Computed values

Crystal  Case  Theory  Remark  Passivation reaction energy (negative if exothermic) exchanging atoms with α-rhombohedral B and Si (Fermi level at mid-gap of Si) [eV]
a Si dangling bond (backed by three O) with B in place of the Si near the interface of SiO2 on Si(001) (model 2)  2.6 Å into the amorphous SiO2 from interface 1  r2SCAN meta-GGA  one site in one model; not checked against measurements  -1.35